- NbSe2 in R-3m: optB88-vdW softest optical mode frequency at q = 0 (negative if unstable) 140.7 cm⁻¹